r2SCAN+rVV10 predicts that the (01-14) surface of MoTc [P-3m1] has a work function of 4.37 eV.
r2SCAN predicts that the (112) surface of W2B [I4/mcm] has a work function of 4.20 eV.